Computed values

compound	space group	expt.	functional	result
Y6Fe3Ni	Amm2	-	r2SCAN meta-GGA	volumetric mass density 5.35 g/cm³; decomposition energy ΔEd (compound minus competing phases) 149 meV per atom; cohesive energy Ec 4.28 eV/atom; Fermi-level density of states 0.91 per eV per atom
triclinic YNiNbO5	P1, #1	-	r2SCAN+U	volumetric mass density 5.68 g/cm³; decomposition energy ΔEd (compound minus competing phases) 55 meV per atom
Cu4WO5	P42nm	-	r2SCAN meta-GGA	volumetric mass density 6.61 g/cm³; decomposition energy ΔEd (compound minus competing phases) 43 meV per atom; cohesive energy Ec 4.97 eV/atom
monoclinic Mg3Sb2As4	Cm, #8	-	r2SCAN+rVV10	volumetric mass density 4.91 g/cm³; decomposition energy ΔEd (compound minus competing phases) 34 meV per atom; cohesive energy Ec 3.00 eV/atom; Fermi-level density of states 0.04 per eV per atom
monoclinic Sb2SiS5	P21, #4	-	r2SCAN+rVV10	volumetric mass density 3.42 g/cm³; decomposition energy ΔEd (compound minus competing phases) 29 meV per atom; cohesive energy Ec 3.68 eV/atom
tetragonal aluminum(I) fluoride	I4mm, #107	-	r2SCAN meta-GGA	volumetric mass density 2.40 g/cm³; decomposition energy ΔEd (compound minus competing phases) 356 meV per atom; cohesive energy Ec 4.46 eV/atom; Fermi-level density of states 0.16 per eV per atom
IrO(AsO4)	Pnna	-	r2SCAN+rVV10	volumetric mass density 5.27 g/cm³; decomposition energy ΔEd (compound minus competing phases) 108 meV per atom; cohesive energy Ec 4.51 eV/atom
triclinic Li2C2O4·6H2O	P-1, #2	-	r2SCAN+rVV10	volumetric mass density 1.68 g/cm³; cohesive energy Ec 4.15 eV/atom
tetragonal ScRhCu2	P4mm, #99	-	r2SCAN meta-GGA	volumetric mass density 8.00 g/cm³; decomposition energy ΔEd (compound minus competing phases) 131 meV per atom; cohesive energy Ec 4.72 eV/atom; Fermi-level density of states 0.43 per eV per atom
rhombohedral CoFeSe3	R3c, #161	-	r2SCAN+rVV10	volumetric mass density 7.00 g/cm³; decomposition energy ΔEd (compound minus competing phases) 117 meV per atom; cohesive energy Ec 3.86 eV/atom; Fermi-level density of states 0.34 per eV per atom
triclinic Cu3VO6	P-1, #2	-	r2SCAN meta-GGA	volumetric mass density 4.71 g/cm³; decomposition energy ΔEd (compound minus competing phases) 14 meV per atom; cohesive energy Ec 4.68 eV/atom
infinite-layer NdNiO2	-	-	r2SCAN meta-GGA	volumetric mass density 7.76 g/cm³; decomposition energy ΔEd (compound minus competing phases) 167 meV per atom; Fermi-level density of states 0.16 per eV per atom
orthorhombic La3Ga2P	Cmmm, #65	-	SCAN	volumetric mass density 5.69 g/cm³; Fermi-level density of states 0.73 per eV per atom
cubic palladium monohydride	Fm-3m, #225	cohesive energy 3.29 eV per atom	r2SCAN meta-GGA	volumetric mass density 10.34 g/cm³; decomposition energy ΔEd (compound minus competing phases) 51 meV per atom; cohesive energy Ec 3.28 eV/atom; Fermi-level density of states 0.22 per eV per atom
orthorhombic MoMnSi	Pnma, #62	-	r2SCAN meta-GGA	volumetric mass density 7.32 g/cm³; decomposition energy ΔEd (compound minus competing phases) 4 meV per atom; cohesive energy Ec 4.87 eV/atom; Fermi-level density of states 0.36 per eV per atom
monoclinic MgNb	C2/m, #12	-	r2SCAN meta-GGA	volumetric mass density 4.90 g/cm³; decomposition energy ΔEd (compound minus competing phases) 39 meV per atom; cohesive energy Ec 4.03 eV/atom; Fermi-level density of states 0.82 per eV per atom